Simulation summary

monoclinic zirconia, complex formed by an Al-for-Zr substitution and a Cl-for-O substitution (AlZr–ClO), charge -1, spin 1/2, on the O site with 3 Zr at a mean 2.09 Å, about C1 symmetry, nucleus: Zr with 7 O at 2.03 to 2.33 Å, 3.96 Å from the atom with the most spin | PBEsol on HSE06 geometries (remark: not checked against measurements) | ⁹¹Zr quadrupole coupling constant CQ -31.9 MHz